Computed values

With r2SCAN, we obtain for Sr4RhTaO8 (No. 65) a highest phonon frequency of 887 cm-1, a mean phonon frequency of 300 cm-1, a Debye temperature of the mean phonon frequency of 575 K, a widest phonon gap of 40 cm-1, a zero point energy of 55.8 meV/atom and an isochoric specific heat at 298 K of 0.375 J/(g K).